Computed values

Q: What does HSE give for CoRh3 (Imm2)?
A: The computed band gap is 0.00 eV.

Task: estimate the r²SCAN result for CsAl2P5O16 (Pc).
Answer: computed band gap 6.21 eV

Task: estimate the HSE result for C14H10F6N2 (P-1).
Answer: computed band gap 4.08 eV

Q: What does HSE give for Sr4MgRh3O12 (Im-3m)?
A: The computed band gap is 0.00 eV.

Task: estimate the HSE result for Fr3KHg2F9 (P-3m1).
Answer: computed band gap 0.00 eV

Q: What does HSE give for CdNiGe2O6 (C2/c)?
A: The computed band gap is 3.34 eV.

Q: What does HSE give for NaLiSnBr4 (Imma)?
A: The computed band gap is 3.34 eV.

Task: estimate the HSE result for Na2Li2RhO4 (C2/m).
Answer: computed band gap 1.57 eV